Computed values

Crystal, Symmetry, Case, Theory, Remark, Result
L10 TiAl(101) / 4 atomic planes of hcp Ru(0001) / L10 TiAl(101) junction, -, "bottom electrode first and aligned with the top one, 2:4:2 matched surface cells, up to 2.7% strain, close-packed rows parallel", PBEsol + Landauer transport, the same calculation in r2SCAN missed its lab check on sharp joins of pure metals; an idealized interface; its magnetic state is unsure, AR_↑ 2.89 fΩ m²; RA_↓ 2.89 fΩ m²
"amorphous MoO3 slab with a surface OH density of 4.1 per nm², modeling the native oxide on molybdenum", -, "reaction Ru(dmpd)2 → Ru(dmpd)* + dmpd* (Ru(dmpd)2 = bis(2,4-dimethylpentadienyl)ruthenium), 10 Pa gas pressure, 1.46 nm² cell", transition-state theory on r2SCAN+rVV10, "this method missed its lab check on sticking probabilities; a structure isn't fully relaxed; from a constrained structure, not a true saddle; includes a surface proton's move; its electronic state is in doubt; one patch of a glass that a learned potential made; with estimated vibrations", log10 of the prefactor of the reaction from the adsorbed state in s⁻¹ at 250 °C 12.6; log10(k/s⁻¹) from the adsorbed state at 250 °C -11.8
non-resonant production of the fragment ion pair B⁻ + H2O⁺ by electron impact on gaseous B(OH2), -, -, B2GP-PLYP-D3(BJ)//ωB97X-D3(BJ), not checked against measurements; the neutral has a lower form, reaction threshold energy from thermochemistry at 0 K 12.43 eV
cyclo[C(CH2CH3)CH2CH2CH2CH2CH2]* → cyclo[C(CH2CH3)CH2CH2CH2CH2CH]* + H* on Mo(110), -, -, r2SCAN+rVV10//rev-vdW-DF2, the same calculation in rev-vdW-DF2 missed its lab check, "E_TS − E_IS, with the adsorbed reactant as initial state 0.20 eV"
CH3N(C)CH2CH(CH3)O* + O* -> CH3N(C)CH2CH(CH2)O* + OH* on Ni (111), -, -, RPBE//rev-vdW-DF2, -, energy barrier measured from the isolated adsorbed reactants 2.14 eV
diamond cubic Si, Fd-3m, "Te on Si's site next to interstitial O, charge +2, C1 but nearly Cs symmetry, local vibrational mode: the highest of 2, an asymmetric Si-O-Si stretch", RPBE at r2SCAN's lattice, -, "harmonic mode frequency ω (64-site supercell, Brillouin zone sampled at one point) 1065 cm⁻¹"
"Si(NH2)(OH)2-NH2 + HF reaction in water (Si–N bond breaking, silicon nitride cluster model)", -, "microsolvated by 3 extra waters, 1 mol/L etchant, associative route", DLPNO-CCSD(T)/CBS//B3LYP-D4 plus ωB97M-V/SMD solvation, this method missed its lab check, "ΔG(separated reactants → reactant complex) at 25 °C -10.2 kJ/mol; ΔG of TS1 for Si-F bond formation at 25 °C with respect to the separate reactants 17.1 kJ/mol; Gibbs free energy of the intermediate (adduct) relative to the separated reactants at 25 °C -47.7 kJ/mol; ΔG of TS2 vs. separated reactants (Si–N cleavage, 25 °C) -32.5 kJ/mol; product-complex free energy at 25 °C, referenced to the free reactants -91.8 kJ/mol"
amorphous InGaZnO4 of low density (5.53 g/cm³), -, "Zn atom (bonded to 5 O at 1.94 to 2.49 Å), defect-free, quenched sample 6", r2SCAN with semicore states, such values missed their lab check; a learned potential made the glass, ⁶⁷Zn quadrupolar coupling constant C_Q -18.0 MHz
enol-form Hacac on the clean Pd(111) surface, -, 0.95 intact molecules per nm², r2SCAN+rVV10, -, closest bonding distance of adsorbate C to surface Pd 2.19 Å; closest bonding distance of adsorbate O to surface Pd 2.17 Å; largest Δd(C-O) on adsorption 0.063 Å; maximum change in C–C bond length upon adsorption 0.054 Å; largest Δd(O-H) on adsorption -0.036 Å
Al2Sc, Fd-3m, "single Sc self-diffusion hop by the vacancy mechanism, jump distance 3.27 Å, fractional displacement (0.25, 0.25, 0.25)", PBEsol + a wind-force scattering model, the same calculation in r2SCAN missed its lab check; its sign is often wrong in transition metals, "electromigration wind-force coefficient K, Z*_wind × ρ, with j parallel to the jump vector (negative = force in the direction of electron flow) -316 μΩ-cm"
freestanding MgO thin film with (100) surfaces and 12 cation layers derived from the Fm-3m rocksalt structure, -, adsorbate-free, r2SCAN+rVV10, this method missed its lab check, "deviation of the cation interplanar spacing d_1,2 from its bulk value (planes indexed from the surface, averaged over the two film surfaces) -1.1 %; deviation of the cation interplanar spacing d_2,3 from its bulk value (planes indexed from the surface, averaged over the two film surfaces) 0.2 %; deviation of the cation interplanar spacing d_3,4 from its bulk value (planes indexed from the surface, averaged over the two film surfaces) -0.1 %; deviation of the cation interplanar spacing d_4,5 from its bulk value (planes indexed from the surface, averaged over the two film surfaces) 0.0 %; deviation of the cation interplanar spacing d_5,6 from its bulk value (planes indexed from the surface, averaged over the two film surfaces) -0.1 %; deviation of the cation interplanar spacing d_6,7 from its bulk value (planes indexed from the surface, averaged over the two film surfaces) 0.0 %"
Si dangling bond (backed by two Si and one O) with B in place of the Si near the interface of HfO2 on Si(001), -, "0.6 Å above the lower Si(001)/HfO2 interface, in the Si, interface 2", DFT (r2SCAN), one site in one model; shallow levels aren't counted, stable charge state throughout the Si band gap 0.00 e